First-principles data

With r²SCAN, we obtain for VPd2 (Cmcm) (using the VCu2 cell parameters) a theoretical energy gap of 0.00 eV.